Computed values

r²SCAN run on RbNbS3 (space group Cmc21), (100) surface finished: γ_surf = 0.14 J/m²
r²SCAN+D4 run on triclinic bismuth triazide (Bi(N3)3) (space group P-1), (1 -1 1)-oriented surface finished: γ_surf = 0.31 J/m²
r²SCAN run on tetragonal ErMn2Si2 (1 0 5) surface (space group I4/mmm) finished: γ_surf = 1.84 J/m²
r²SCAN+U run on monoclinic nickel pyrophosphate (Ni2P2O7) (space group C2/m), (1 1 0)-oriented surface finished: γ_surf = 0.61 J/m²
r²SCAN run on rhombohedral Mn3Co4Si (01-15) surface (space group R-3m) finished: γ_surf = 2.58 J/m²
r²SCAN run on hexagonal ordered InTe0.5Se0.5 (0001) surface (space group P-6m2) finished: γ_surf = 0.03 J/m²
r²SCAN+rVV10 run on rhombohedral silicon monotelluride (SiTe) (space group R3m), (11-26)-oriented surface finished: γ_surf = 0.43 J/m²
r²SCAN run on orthorhombic La2RuRh4B4 (1 3 3) surface (space group Fmmm) finished: γ_surf = 1.91 J/m²
r²SCAN run on MnRhSb6 (space group C2/m), (100) surface finished: γ_surf = 0.68 J/m²
r²SCAN run on trigonal CaMg2As2 (10-11) surface (space group P-3m1) finished: γ_surf = 0.60 J/m²
r²SCAN run on Na8BeAl4Si7O24Cl2 (space group P-4), (111) surface (remark: may be polar) finished: γ_surf = 1.05 J/m²
r²SCAN run on beta-pentalithium aluminate (0 2 1) surface finished: γ_surf = 1.11 J/m²
r²SCAN run on hexagonal CaGaGe (11-28) surface (space group P63/mmc) finished: γ_surf = 0.78 J/m²
r²SCAN run on stannite-type CuZn2InSe4 (1 0 1) surface finished: γ_surf = 0.49 J/m²
r²SCAN run on monoclinic Li4CoTeO6 (1 0 -1) surface (space group C2) finished: γ_surf = 0.83 J/m²
r²SCAN run on SnSi2O6 (space group C2/c), (100) surface finished: γ_surf = 1.05 J/m²